First-principles data

Formula & Space group & Case & experiment & Functional & Remark & Result \\
\hline
MnSn2 & I4/mcm & -2.25% biaxial strain in the (100) plane & unstrained MnSn2 (tetragonal, I4/mcm): ordered moment 2.3 μB (for Mn, neutron diffraction) & LDA (VWN) & - & density of states within about 0.2 eV of the Fermi level 0.602 states/eV per atom; spin polarisation near the Fermi level -29.49 %; largest spin moment on one atom 1.946 μB \\
nickel monosilicide & Pmmn & - & - & RPBE & - & density of states within about 0.2 eV of the Fermi level 0.269 states/eV per atom; mean Fermi velocity 5.747 10⁵ m/s \\
YTiO$_{3}$ & R$\bar{3}$c & - & YTiO3 (Pnma): ordered moment 0.77 μB (powder, for Ti, low temperature, neutron diffraction) & PBE & - & density of states within about 0.2 eV of the Fermi level 0.338 states/eV per atom; spin polarisation near the Fermi level 86.17 %; largest spin moment on one atom 0.963 μB \\
AgMgSb & P4/nmm & fixed KMgSb cell & - & PBE & doubtful & density of states within about 0.2 eV of the Fermi level 0.179 states/eV per atom \\
Cu$_{2}$HN & R3m & - & - & r2SCAN & - & density of states within about 0.2 eV of the Fermi level 0.131 states/eV per atom \\
YO & F-43m & +1% biaxial strain in the (110) plane & - & SCAN & - & density of states within about 0.2 eV of the Fermi level 0.753 states/eV per atom; mean Fermi velocity 3.948 10⁵ m/s \\
indium monotelluride & Fm$\bar{3}$m & biaxially strained by -3.6% in the (001) plane & - & r2SCAN & - & density of states within about 0.2 eV of the Fermi level 0.324 states/eV per atom; energy relative to the unstrained cell 21.36 meV/atom; mean in-plane stress, positive in tension -3.859 GPa \\
Ta$_{2}$Nb$_{4}$C$_{3}$ & C2/m & C2/m configuration, 50% heteroatomic pairs & - & LDA & - & density of states within about 0.2 eV of the Fermi level 0.340 states/eV per atom \\
Ni$_{3}$Si$_{2}$ & P$\bar{6}$m2 & - & - & AM05 & - & density of states within about 0.2 eV of the Fermi level 0.424 states/eV per atom \\
Heusler MnCo$_{2}$Si & - & - & ordered moment 3.6 μB (L21, for Mn) & r2SCAN & - & density of states within about 0.2 eV of the Fermi level 0.287 states/eV per atom; mean Fermi velocity 5.605 10⁵ m/s; spin polarisation near the Fermi level 98.60 %; largest spin moment on one atom 3.095 μB \\
CrMnB8 & C2/m & +2.4% uniaxial strain along [100] & - & PBE & - & density of states within about 0.2 eV of the Fermi level 0.169 states/eV per atom; spin polarisation near the Fermi level 26.31 %; largest spin moment on one atom 0.613 μB; energy relative to the unstrained cell 6.675 meV/atom; uniaxial stress, positive in tension 12.02 GPa \\
TiMoN$_{2}$ & P$\bar{6}$m2 & at a pressure of 4 GPa & - & r2SCAN & doubtful: the average over energy may be far from the value at the Fermi level itself, and can even change the other way & density of states within about 0.2 eV of the Fermi level 0.546 states/eV per atom \\
CoAgCu$_{6}$ & P4/mmm & - & - & PBEsol & doubtful & density of states within about 0.2 eV of the Fermi level 0.601 states/eV per atom; spin polarisation near the Fermi level -57.77 % \\
TiMoCN & P3m1 & - & - & r2SCAN & - & density of states within about 0.2 eV of the Fermi level 0.842 states/eV per atom; mean Fermi velocity 2.673 10⁵ m/s \\
NbWO4 & Cmmm & +1.6% uniaxial strain along [010], other dimensions held & - & PBEsol & - & density of states within about 0.2 eV of the Fermi level 0.484 states/eV per atom; energy relative to the unstrained cell 4.955 meV/atom; uniaxial stress, positive in tension 9.143 GPa \\
FeCoB & Ima2 & biaxially strained by +1.5% in the (001) plane & - & PBEsol & - & density of states within about 0.2 eV of the Fermi level 0.719 states/eV per atom; spin polarisation near the Fermi level -25.07 %; largest spin moment on one atom 1.940 μB; energy relative to the unstrained cell 5.448 meV/atom; mean in-plane stress, positive in tension 6.755 GPa \\
Ag$_{2}$PdSn & P3m1 & - & - & LDA & doubtful & density of states within about 0.2 eV of the Fermi level 0.392 states/eV per atom \\
Pt3Al4 & C2/m & - & - & PBE & - & density of states within about 0.2 eV of the Fermi level 0.381 states/eV per atom \\
NbVN2 & P4/mmm & - & - & r2SCAN & - & density of states within about 0.2 eV of the Fermi level 0.701 states/eV per atom; mean Fermi velocity 4.888 10⁵ m/s \\
ordered Hf$_{0.5}$Ti$_{0.5}$NbN$_{2}$ & P2/m & - & - & LAK & - & density of states within about 0.2 eV of the Fermi level 0.392 states/eV per atom \\
WMoCSi & Pmm2 & - & - & PBE & - & density of states within about 0.2 eV of the Fermi level 0.476 states/eV per atom; mean Fermi velocity 3.784 10⁵ m/s; shear modulus (Hill average) 111.0 GPa; Young's modulus (Hill average) 289.9 GPa; Poisson's ratio (Hill average) 0.306; longitudinal speed of sound in a polycrystal 6.231 km/s \\
hexagonal FeTe & P63/mmc & - & FeTe (P4/nmm): ordered moment 2 μB (for Fe) & PBEsol & - & density of states within about 0.2 eV of the Fermi level 0.835 states/eV per atom; mean Fermi velocity 3.491 10⁵ m/s; spin polarisation near the Fermi level -9.18 %; largest spin moment on one atom 1.506 μB \\
In3Te2S & P-3m1 & +0.75% biaxial strain in the (0001) plane & - & WC & - & density of states within about 0.2 eV of the Fermi level 0.437 states/eV per atom \\
IrPt$_{2}$TiSi$_{4}$ & Pm & - & - & revPBE & - & density of states within about 0.2 eV of the Fermi level 0.353 states/eV per atom \\